Crystal & System & Method & Result \\
\hline
dication [Sc(C$_6$H$_5$O$_2$)(H$_2$O)$_6$]²⁺ in water & pentagonal bipyramidal, singlet, ligand bound by 1 phenolic O, protonated at phenolic O; ligand, in any protonation state: catecholate & B3LYP-D4/C-PCM with no outer waters & O-H bond distance (most positive H) 0.971 angstrom; zero point energy E$_{ZP}$ 651.8 kJ mol⁻¹; number of atoms coordinated to Sc 7 \\
dication [Mn(C$_2$H$_3$N$_3$)$_2$(H$_2$O)$_4$]²⁺ in water & octahedral, sextet, ligand bound by 2 ring N, protonated at ring N ×2; ligand, in any protonation state: 1,2,4-triazole & B3LYP-D4/C-PCM with no outer waters & O-H bond distance (most positive H) 0.971 angstrom; zero point energy E$_{ZP}$ 576.0 kJ mol⁻¹; number of atoms coordinated to Mn 6 \\